[r²SCAN] La3Pt4 in R-3, No. 148, (10-11) face, terminated by Pt over La: electron work function = 3.00 eV
[r²SCAN] DyPdZn in P-62m, (10-10) surface, ending in Zn over Pd: electron work function = 3.96 eV
[r²SCAN] Ni2ZnGe in Fm-3m, (111) surface, ending in half a plane of Ni over Zn: electron work function = 4.55 eV
[r²SCAN] delafossite EuCuO2, (01-12) face, terminated by O over EuCu: electron work function = 4.23 eV
[r²SCAN] EuIrSi3 in I4mm, No. 107, (001) face, terminated by Eu over Si: electron work function = 2.45 eV
[r²SCAN] ThCr2Si2-type BaRh2As2 in I4/mmm, (101) surface, ending in As over Rh: electron work function = 4.04 eV
[r²SCAN] Ti5Si2C3 MAX phase, (10-11) face, terminated by Si over Ti, Ti, C, C and Ti: electron work function = 4.08 eV
[r²SCAN] Fe2Ni in Cmcm, (010) surface, ending in FeNi over 2 Fe: electron work function = 4.59 eV